Relaxed structures from a DFT study of La on Zr's site next to La on Zr's site in ZrO2 (P21/c)

They can include metastable forms, forms that only their symmetry keeps from distorting, and reference structures, such as a clean host or a free molecule. Many lattices were held, and may come from another functional. Learned potentials proposed many of the starting structures, and made any amorphous part.

A supercell with the defect (2 La, 96 O and 46 Zr atoms, charge -1, net moment 1 μB), relaxed in HSE06:
144
Lattice="-4.2917 -10.4497 -5.2508 4.2917 -10.4497 5.2508 -11.1685 5.2249 5.2802" pbc="T T T"
Zr -3.372 -10.189 -3.676
O -4.968 -9.097 -2.702
O -4.5 -6.567 -2.516
O -4.521 -11.791 -2.413
O -2.651 -14.822 -1.767
O -7.787 -9.551 -1.824
O -2.622 -9.549 -1.792
O -2.657 -4.394 -1.806
Zr -6.069 -10.665 -1.505
Zr -6.07 -5.453 -1.527
Zr -3.823 -13.279 -1.079
Zr -8.978 -8.048 -1.071
Zr -3.838 -8.047 -1.089
O -2.092 -17.417 -0.791
O -7.251 -12.175 -0.787
O -2.106 -12.184 -0.801
O -7.229 -6.979 -0.814
O -2.112 -6.939 -0.806
O -12.178 -6.916 -0.702
O -5.395 -14.397 -0.089
O -0.241 -14.374 -0.12
O -10.515 -9.199 -0.085
O -5.394 -9.187 -0.11
O -0.276 -9.152 -0.145
O -5.412 -3.98 -0.117
O -10.509 -3.948 -0.096
O -0.096 -19.441 0.02
O -0.334 -4.057 -0.015
O -4.92 -6.496 0.1
O -4.932 -11.713 0.159
O -9.938 -6.486 0.176
O 0.16 -1.201 0.332
O -3.074 -13.928 0.84
O -8.194 -8.731 0.824
O -3.105 -8.684 0.812
O -13.256 -3.53 0.828
O -8.193 -3.487 0.815
O -3.144 -3.492 0.883
Zr -1.321 -18.047 1.11
Zr -1.345 -12.852 1.1
Zr -6.486 -12.836 1.116
Zr -6.484 -7.632 1.095
Zr -1.383 -7.562 1.09
Zr -11.615 -2.398 1.138
Zr -6.455 -2.411 1.099
Zr -11.605 -7.617 1.156
Zr -1.373 -2.428 1.157
Zr -4.252 -15.444 1.547
Zr 0.912 -15.45 1.536
Zr -4.239 -10.232 1.53
Zr 0.698 -10.139 1.456
Zr -9.362 -5.002 1.541
Zr -4.274 -5.023 1.532
Zr 0.91 -4.995 1.539
Zr -4.242 0.227 1.537
Zr -9.396 -10.235 1.559
O -2.544 -16.55 1.823
O -7.674 -11.334 1.844
O -2.522 -11.323 1.811
O -7.632 -6.091 1.81
O -2.54 -6.079 1.839
O -7.622 -0.913 1.784
O -2.538 -0.877 1.835
O -12.828 -6.113 1.876
O -5.806 -14.311 2.524
O -0.673 -14.336 2.503
O -5.805 -9.11 2.5
O -0.863 -9.072 2.453
O -10.942 -3.896 2.538
O -5.815 -3.89 2.519
O -5.817 1.349 2.523
O -10.936 -9.104 2.559
O -0.669 -3.88 2.566
O -0.213 -11.787 2.728
O -5.327 -6.591 2.705
O -5.353 -17.011 2.759
O -5.344 -11.791 2.76
O -10.484 -11.726 2.791
O -10.49 -6.571 2.774
O -0.224 -6.548 2.755
O -10.496 -1.378 2.765
O -5.323 -1.358 2.753
O 1.375 -9.471 3.291
O -8.621 -4.359 3.449
O -8.603 0.716 3.397
O -8.661 -14.835 3.464
O -3.501 -14.807 3.453
O -8.619 -9.562 3.46
O -3.509 -9.607 3.458
O -3.512 -4.364 3.471
Zr -6.895 -10.665 3.723
Zr -1.77 -10.665 3.732
Zr -12.084 -5.457 3.733
Zr -6.892 -5.452 3.71
Zr -1.782 -5.417 3.749
Zr -6.9 -0.24 3.727
Zr -6.878 -15.86 3.758
Zr -12.075 -10.665 3.769
Zr -12.068 -0.226 3.752
Zr -4.648 -8.047 4.127
La -9.843 2.503 4.117
Zr -4.659 -13.271 4.167
Zr 0.464 -13.308 4.17
Zr -9.764 -13.24 4.179
Zr -9.833 -8.057 4.162
Zr 0.409 -7.988 4.174
Zr -9.812 -2.845 4.168
Zr -4.671 -2.836 4.171
O -2.928 -12.202 4.428
O -8.076 -6.99 4.4
O -2.928 -6.976 4.448
O 2.178 -12.382 4.495
O -8.067 -12.168 4.47
O -8.085 -1.775 4.454
O -6.213 -9.183 5.094
O -6.234 -3.973 5.135
O -1.102 -9.166 5.151
O -5.725 -6.498 5.261
O -10.936 -11.652 5.399
O -5.755 -11.724 5.379
O -0.621 -11.708 5.367
O -10.975 -6.472 5.368
O -0.654 -6.469 5.403
O -10.909 -1.309 5.399
O -5.774 -1.283 5.402
O 1.287 -8.774 6.005
O -9.093 -8.685 6.082
O -3.939 -8.702 6.082
O -9.052 -3.587 6.068
O -3.899 -3.488 6.066
Zr -7.279 -7.703 6.247
O -8.992 1.677 6.219
Zr -2.222 -7.613 6.383
Zr -7.347 -2.371 6.368
Zr -5.065 -10.271 6.786
Zr -5.12 -4.995 6.76
O -8.788 -6.283 6.926
O -8.555 -11.357 7.092
O -3.414 -6.127 7.108
O -8.553 -0.929 7.127
O -6.739 -9.211 7.648
O -6.386 -6.467 7.68
O -6.566 -3.735 7.737
La -7.911 -5.288 9.094
